formula & case & theory & shortest Au-Mo distance from the solute [Å] & Bader charge of the Au solute [e] & Voronoi volume of the Au solute [Å³] \\
\hline
Au at the Σ5 (310)[001] symmetric tilt grain boundary in bcc Mo & most stable site, one solute atom per 0.78 nm² & r²SCAN & 2.66 & -1.06 & 18.0 \\